Computed values

Compound, Symmetry, System, Theory, Remark, Result
gaseous BMe2(OtBu), -, name: (tert-butoxy)dimethylborane, binary-encounter-Bethe (BEB) theory on Hartree-Fock orbitals with an ωB97M-V threshold, not checked against measurements, "electron-impact ionization rate constant (Maxwellian EEDF, T_e = 2 eV) 2.3e-16 m³/s; electron-impact ionization rate constant (Maxwellian EEDF, T_e = 3 eV) 2.4e-15 m³/s; electron-impact ionization rate constant (Maxwellian EEDF, T_e = 5 eV) 1.9e-14 m³/s; electron-impact ionization rate constant (Maxwellian EEDF, T_e = 10 eV) 1.2e-13 m³/s"
a-In–Ga–Zn–O with cation ratio In:Ga:Zn = 4:1:1, -, "H atom (neighbours In at 1.77 Å (which has 4 O); nearest O at 2.56 and 2.58 Å) at interstitial H (charge -1; as H on metal; nearest metals In at 1.8 Å, In at 2.5 Å, In at 2.9 Å, Zn at 3.3 Å and Zn at 3.5 Å)", LAK on r2SCAN geometries, "such values missed their lab check, which had only other elements; a learned potential made the glass; usually not the lowest form at this charge; includes a lasting rearrangement of the glass", C_Q(²H) 0.059 MHz; η_Q 0.02
Nb5Cu4Si4, I4/m, r2SCAN-relaxed structure, LAK, -, v_F (Fermi-surface average) 3.73 ×10⁵ m/s
electron-induced heterolytic cleavage AlF2Cl → AlF2⁺ + Cl⁻ in the gas phase, -, -, r2SCAN-D4//ωB97X-D3(BJ), not checked against measurements, reaction threshold energy from thermochemistry at 0 K 10.13 eV
diamond cubic Si, Fd-3m, "Te on Si's site next to a vacancy of Si, net spin 2 μB at charge 0 and 1 μB at charge -1", DD-r2SCAN, the spin is unsure; such values missed their lab check, photoluminescence linewidth at 0 K for recombination of a valence-band hole with the defect in charge state -1 0.13 eV
Au adatom on a free-standing 1H-NbS2 monolayer with a V_S2 column vacancy (top and bottom S of the same column missing), -, -, r2SCAN+rVV10 on rev-vdW-DF2 geometries, "this method missed its lab check; noisy, as this method makes the sheet falsely magnetic", "E_ads at the most favorable site, referenced to the isolated atom, positive for binding 4.35 eV; energy of the transition state for crossing the sheet, with the free atom as zero -2.96 eV; energy relative to an adatom on the pristine sheet at its deepest site -2.47 eV; transition-state energy of through-layer migration, adatom on the pristine layer as reference -1.09 eV"
a-In–Ga–Zn–O with cation ratio In:Ga:Zn = 2:2:1, -, "Ga atom (neighbours O at 1.85, 1.86, 1.86 and 1.90 Å; nearest metal In at 2.82 Å; 2.33 Å from the defect) at interstitial H (charge 0; as H on metal; nearest metals In at 2.3 Å, Ga at 2.3 Å, In at 2.4 Å, Ga at 2.4 Å and Ga at 2.9 Å)", HSE06 on r2SCAN geometries, a learned potential made the glass; this form is never the stable one in HSE06, integrated s spin density within the atom's PAW sphere -0.004 electrons; p-projected spin density integrated over the atomic PAW sphere -0.005 electrons; spin-up minus spin-down d occupation in the atom's PAW sphere 0.002 electrons
first intermediate in the aqueous cleavage of the Si-O bond of Si(OH)2F-OSiH3 (a cluster model of SiO2) by H2O2 (keeping its O-O bond), -, "3 further explicit waters, etchant at 1 mol/L, associative path; at this point: adduct", B3LYP-D4/C-PCM, -, Si–O distance to the leaving group 1.665 Å
gas-phase reaction cymene → cyclo[C(C(CH2)(CH3))CHCHC(CH3)CHCH] + H2, -, cymene: p-cymene, RPBE//PBE0-D3(BJ), not checked against measurements, ΔH_rxn at 298 K 93.4 kJ/mol
amorphous gallium zinc oxide with an atomic Ga:Zn ratio of 1:2, -, "O atom (bonded to 1 Ga and 3 Zn; 2.91 Å from the defect) at interstitial H (charge +1; as a hydroxyl; nearest metals Zn at 2.5 Å, Zn at 2.5 Å, Zn at 2.7 Å, Zn at 2.9 Å and Zn at 3.2 Å)", r2SCAN meta-GGA, such values missed their lab check; a learned potential made the glass; includes a lasting rearrangement of the glass, ¹⁷O quadrupolar coupling constant C_Q 1.95 MHz; η_Q 0.47
"SiCl4 on O-terminated TiN(111), with a full O layer occupying the next N layer's sites", -, 1.08 intact molecules per nm², rev-vdW-DF2, not checked against measurements; an idealized termination, E_ads (negative for stable adsorption) -0.36 eV
one H2O molecule incorporated in a-InGaZnO4 (intact or as two OH groups), -, "at a site beside a void where it rests at charge 0 as two hydroxyls, with O bonded to Ga at 1.83 Å, Zn at 1.92 Å, and O bonded to Ga at 1.91 Å, In at 2.11 Å", HSE06 (relaxed in HSE06), "a learned potential made the glass; not checked against measurements, and a related check on crystals missed; one site in one model; includes a lasting rearrangement of the glass", dissociation energy ΔE_diss (intact molecule → two hydroxyls) -0.62 eV
zircon-type HfSiO4, -, "V_O-V_O complex, most stable geometry for each charge state", r2SCAN meta-GGA, its two charges lie on unlike sites or axes; not checked against measurements, "(4+/2+) level relative to the valence band maximum 2.41 eV; linear pressure coefficient of ε(+4/+2) − E_VBM -16 meV/GPa; pressure dependence of the (+4/+2) level depth below E_C, d(E_C − E_T)/dP 41 meV/GPa"
wurtzite AlN, P6_3mc, point defect Ba_Al, HSE06 hybrid DFT, a charge may not be stable; a further charge may be stable; not checked against measurements, highest stable charge state 2 e
ceria (CeO2), Fm-3m, "interstitial Cl, in the growth that favours it most, with chemical potentials relative to the elements of -1.2 eV for Cl", r2SCAN with HSE06 band edges, a lower state may be missing; an unsure finite-size correction; not checked against measurements, formation energy at the VBM for charge state +5 1.01 eV; formation energy at the VBM for charge state +4 1.61 eV
gaseous SiBrI3, -, name: bromotriiodosilane, ωB97M-V//ωB97X-D3(BJ), -, energy change of the cation on relaxation from the neutral geometry (with rearrangement) -0.47 eV; energy change on structural relaxation of the anion after vertical electron attachment -0.95 eV